Gd on C's site in 3C-SiC [F-43m] (charge +3, Gd relaxed off the site, no free-carrier scattering, 1e20 defects/cm³) was studied in HSE06 (partly with r2SCAN force constants) + T-matrix and Boltzmann transport (remark: the same calculation in r2SCAN missed its lab check on dopants that give free carriers; the defect's scattering is probably a little low; from a small supercell, whose images affect the defect strongly), where its average inverse relaxation time for phonon-defect scattering at 2 THz (force-constant change ΔK only) equals 1.4 ns⁻¹, its average inverse relaxation time for phonon-defect scattering at 3 THz (force-constant change ΔK only) equals 280 ns⁻¹, its average inverse relaxation time for phonon-defect scattering at 4 THz (force-constant change ΔK only) equals 21 ns⁻¹, its average inverse relaxation time for phonon-defect scattering at 6 THz (force-constant change ΔK only) equals 130 ns⁻¹, its average inverse relaxation time for phonon-defect scattering at 8 THz (force-constant change ΔK only) equals 240 ns⁻¹ and its average inverse relaxation time for phonon-defect scattering at 12 THz (force-constant change ΔK only) equals 190 ns⁻¹.